formula	space group	method	result
Th2Zn17-type Sm2Fe15Al2	-	r2SCAN	site moments without 4f moments (Sm) -0.36 μB; site moments without 4f moments (Al) -0.14 μB
Tb2Fe17N3	R-3m	r2SCAN	site moments without 4f moments (Tb) -0.12 μB; site moments without 4f moments (N) 0.04 μB
CsErVBr6	P312	r2SCAN+U+rVV10	site moments without 4f moments (V) 2.59 μB
Dy2Ti3Si4	P41212	r2SCAN	site moments without 4f moments (Dy) 0.04 μB
Rb2Pr2PaSe6	C2/m	r2SCAN+rVV10	site moments without 4f moments (Pa) 0.96 μB
ErAgUS4	Imma	r2SCAN+rVV10	site moments without 4f moments (U) 1.90 μB
Pr3Fe5O12	Ia-3d	r2SCAN+U	site moments without 4f moments (O) 0.07 μB
Cs2Pr2PaS6	C2/m	r2SCAN+rVV10	site moments without 4f moments (Pa) 0.89 μB
SmFe4Al8	I4/mmm	r2SCAN	site moments without 4f moments (Sm) -0.09 μB; site moments without 4f moments (Fe) 2.05 μB
NdCrOS2	C2/m	r2SCAN	site moments without 4f moments (O) 0.03 μB
Er2CuB4O10	P21/c	r2SCAN	site moments without 4f moments (Cu) 0.68 μB
Cs3SmU2S6	C2/m	r2SCAN+rVV10	site moments without 4f moments (Sm) 0.05 μB; site moments without 4f moments (U) 2.55 μB
SmGa	Cmcm	r2SCAN	site moments without 4f moments (Sm) 0.10 μB
ErHg2	P6/mmm	r2SCAN	site moments without 4f moments (Er) 0.11 μB
Tm2CuB4O10	P21/c	r2SCAN	site moments without 4f moments (Cu) 0.68 μB
HoFeSi	P4/nmm	r2SCAN	site moments without 4f moments (Ho) 0.09 μB; site moments without 4f moments (Fe) 2.76 μB; site moments without 4f moments (Si) -0.04 μB